DFT results

silicon, pair made of a F interstitial and a substitutional Sn atom, net magnetization 0 μB (q = +1), 1 μB (q = 0), metastable geometry for q = +1 by r²SCAN (remark: it has rearranged away from the named sites; one charge is never the lowest (negative U); the pair isn't bound at some charges; from an extrapolated curve; such values missed their lab check) → reorganization energy in charge state 0, from the optimized geometry of charge state +1 0.04 eV, HR factor, q = 0, starting at the q = +1 geometry 4.9
MgO in Fm-3m, Ga on Mg's site, net spin 0 μB at charge +1 and 1 μB at charge 0 by HISS (remark: one charge is never the lowest (negative U); such values missed their lab check) → reorganization energy in charge state +1, from the optimized geometry of charge state 0 2.06 eV, HR factor, q = +1, starting at the q = 0 geometry 27, effective vibrational quantum ħΩ at charge +1 along the generalized coordinate Q between charge states +1 and 0 73 meV, effective vibrational quantum ħΩ at charge 0 along the generalized coordinate Q between charge states +1 and 0 68 meV, emission FWHM at 0 K for hole capture in charge state 0 0.89 eV
aluminum nitride, P at the Al position, μ<sub>tot</sub>(q = 0) = 0 μB, μ<sub>tot</sub>(q = -1) = 1 μB by HSE06 (remark: one charge is never the lowest (negative U); from an extrapolated curve; such values missed their lab check) → reorganization energy in charge state -1, from the optimized geometry of charge state 0 1.59 eV, HR factor, q = -1, starting at the q = 0 geometry 39
m-zirconium dioxide, Ni at the Zr position, net magnetization 2 μB (q = +2), 1 μB (q = +1), metastable geometry for q = +1 by DD-r2SCAN (remark: the same atoms are lower as another defect; from an extrapolated curve; such values missed their lab check) → reorganization energy in charge state +2, from the optimized geometry of charge state +1 1.13 eV, HR factor, q = +2, starting at the q = +1 geometry 28
3C-silicon carbide in F-43m, N interstitial, μ<sub>tot</sub>(q = 0) = 1 μB, μ<sub>tot</sub>(q = -1) = 0 μB by HISS (remark: a lower electronic state was found; such values missed their lab check) → reorganization energy in charge state 0, from the optimized geometry of charge state -1 1.00 eV, HR factor, q = 0, starting at the q = -1 geometry 23, effective vibrational quantum ħΩ at charge 0 along the generalized coordinate Q between charge states 0 and -1 41 meV, reorganization energy in charge state -1, from the optimized geometry of charge state 0 1.13 eV, HR factor, q = -1, starting at the q = 0 geometry 18, effective vibrational quantum ħΩ at charge -1 along the generalized coordinate Q between charge states 0 and -1 60 meV
baddeleyite-type hafnia, pair made of a missing O atom and Ba at the Hf position, O sublattice position coordinated by 3 Hf atoms, mean separation 2.08 Å, total spin magnetization 0 μB (charge state -2), 1 μB (charge state -3) by DD-r2SCAN (remark: a lower electronic state was found; such values missed their lab check) → reorganization energy in charge state -2, from the optimized geometry of charge state -3 0.87 eV, HR factor, q = -2, starting at the q = -3 geometry 22, effective vibrational quantum ħΩ at charge -2 along the generalized coordinate Q between charge states -2 and -3 32 meV, reorganization energy in charge state -3, from the optimized geometry of charge state -2 0.79 eV, HR factor, q = -3, starting at the q = -2 geometry 20, effective vibrational quantum ħΩ at charge -3 along the generalized coordinate Q between charge states -2 and -3 31 meV
IGZO in P2/m, pair made of Si at the Ga position and N at the O position, ordered cations, at the O site with nearest neighbours 2 Ga + 2 Zn (d<sub>avg</sub> = 2.03 Å), spin moment 1 μB in the +1 charge state and 0 μB in the 0 charge state by HISS (remark: such values missed their lab check) → reorganization energy in charge state +1, from the optimized geometry of charge state 0 1.34 eV, HR factor, q = +1, starting at the q = 0 geometry 46, effective vibrational quantum ħΩ at charge +1 along the generalized coordinate Q between charge states +1 and 0 26 meV, reorganization energy in charge state 0, from the optimized geometry of charge state +1 1.37 eV, HR factor, q = 0, starting at the q = +1 geometry 46, effective vibrational quantum ħΩ at charge 0 along the generalized coordinate Q between charge states +1 and 0 26 meV
corundum (aluminum oxide), Li at the Al position, μ<sub>tot</sub>(q = 0) = 0 μB, μ<sub>tot</sub>(q = -1) = 1 μB by DD-r2SCAN (remark: a lower electronic state was found; such values missed their lab check) → reorganization energy in charge state 0, from the optimized geometry of charge state -1 2.82 eV, reorganization energy in charge state -1, from the optimized geometry of charge state 0 5.84 eV
boron nitride in F-43m, N antisite on the B site, net magnetization 1 μB (q = -1), 0 μB (q = -2), metastable geometry for q = -1 by HISS (remark: such values missed their lab check) → reorganization energy in charge state -1, from the optimized geometry of charge state -2 0.82 eV, HR factor, q = -1, starting at the q = -2 geometry 9.2, effective vibrational quantum ħΩ at charge -1 along the generalized coordinate Q between charge states -1 and -2 81 meV, reorganization energy in charge state -2, from the optimized geometry of charge state -1 1.00 eV, HR factor, q = -2, starting at the q = -1 geometry 10, effective vibrational quantum ħΩ at charge -2 along the generalized coordinate Q between charge states -1 and -2 89 meV
α-quartz silica in P3<sub>2</sub>21, pair made of a missing O atom and Ge at the Si position, μ<sub>tot</sub>(q = +2) = 0 μB, μ<sub>tot</sub>(q = +1) = 1 μB by r²SCAN (remark: one charge is never the lowest (negative U); an unsure charge correction; such values missed their lab check) → reorganization energy in charge state +2, from the optimized geometry of charge state +1 1.88 eV, reorganization energy in charge state +1, from the optimized geometry of charge state +2 3.02 eV
HZO in Pc, pair made of a H interstitial and Al at the Zr position, μ<sub>tot</sub>(q = +1) = 1 μB, μ<sub>tot</sub>(q = 0) = 0 μB by HSE06 (remark: the same atoms are lower as another defect; from an extrapolated curve; such values missed their lab check) → reorganization energy in charge state +1, from the optimized geometry of charge state 0 1.32 eV, HR factor, q = +1, starting at the q = 0 geometry 42
gallium nitride, pair made of Cd at the Ga position and Ca at the Ga position, net magnetization 1 μB (q = -1), 0 μB (q = -2), metastable geometry for q = -2 by DD-r2SCAN (remark: the pair isn't bound at some charges; such values missed their lab check) → reorganization energy in charge state -1, from the optimized geometry of charge state -2 0.54 eV, HR factor, q = -1, starting at the q = -2 geometry 16, effective vibrational quantum ħΩ at charge -1 along the generalized coordinate Q between charge states -1 and -2 28 meV, reorganization energy in charge state -2, from the optimized geometry of charge state -1 0.60 eV, HR factor, q = -2, starting at the q = -1 geometry 17, effective vibrational quantum ħΩ at charge -2 along the generalized coordinate Q between charge states -1 and -2 30 meV
cubic indium(III) oxide, Os at the In position, In site in a shell of 6 O, mean radius 2.18 Å, charge states +3 and +2 with net moments of 2 μB and 3 μB respectively, the +3 state being metastable by HISS (remark: such values missed their lab check) → reorganization energy in charge state +3, from the optimized geometry of charge state +2 0.93 eV, HR factor, q = +3, starting at the q = +2 geometry 21, effective vibrational quantum ħΩ at charge +3 along the generalized coordinate Q between charge states +3 and +2 39 meV, reorganization energy in charge state +2, from the optimized geometry of charge state +3 1.03 eV, HR factor, q = +2, starting at the q = +3 geometry 24, effective vibrational quantum ħΩ at charge +2 along the generalized coordinate Q between charge states +3 and +2 39 meV